Computed values

With HSE06, we obtain for stannite-type SnHgCu₂Te₄ a calculated band gap of 0.4 eV.
Calculations on Zn₃BeSeTe₃ (space group Pmm2) with PET-OMat-S (machine-learned potential) (remark: without LO-TO splitting) yield a highest-frequency Γ mode without LO–TO splitting of 444 cm-1.
With OFR2, we obtain for In₄AsP₃ (space group Pm-3m) (ε_[110] = -1%, uniaxial) a calculated band gap of 0.0 eV.
Calculations on Ga₂Al₃ScN₆ (space group P3m1) with PBEsol yield an elastic stiffness coefficient c13 of 107.1 GPa, an elastic stiffness coefficient c33 of 330.4 GPa, an elastic stiffness coefficient c44 of 64.83 GPa, a Poisson's ratio νH in the Hill approximation of 0.296, a longitudinal sound velocity vl (polycrystalline) of 8.399 km s⁻¹ and a polycrystalline shear wave velocity of 4.519 km s⁻¹.
With HSE06+BSE, we obtain for Sc₂MgO₄ (space group R3m) (same cell size and shape as MgGa₂O₄) an EB of the lowest-lying direct exciton of 0.736 eV, a lowest bright exciton energy of 5.304 eV and a n at 589 nm including e–h interaction of 1.964.
Calculations on AlSc₃N₄ (space group I4/mmm) (ε_biax = +1% in the (001) plane, all other strains zero) with HSE06 yield a calculated band gap of 1.4 eV.
Calculations on alpha-GeTe (ε_[1-100] = +0.5%, uniaxial) with HSE06 yield a lowest zone-center optical phonon frequency (negative if imaginary) of 103.2 cm-1.
Calculations on CaCu2Si (space group R-3m) with r2SCAN yield an in-plane ρ0 × λ (⊥ c) of 11.44 10⁻¹⁶ Ω m² and a c-axis resistivity scaling figure of merit (ρ0λ) of 29.99 10⁻¹⁶ Ω m².